Simulation summary

r2SCAN run on Ca₂GeB₂O₇ in P-42₁m finished: hole effective mass in the ab plane = 8.4 m_e, hole effective mass along the c axis = 7.6 m_e
r²SCAN+rVV10 run on InCaKCl₆ in P-31c finished: hole effective mass in the ab plane = 25 m_e, hole effective mass along the c axis = 6.1 m_e